Calculations on beta-tin-type indium antimonide (-1% biaxial strain in the (001) plane) with BLYP yield a density of states within about 0.4 eV of the Fermi level of 0.396 states/eV per atom. With r2SCAN+D3(BJ), we obtain for the (11-20) surface of ScGa3C3 [P-6m2] (6.9 Å film) (remark: doubtful: it includes the strain energy of another functional's geometry) a surface energy of 0.34 J/m2.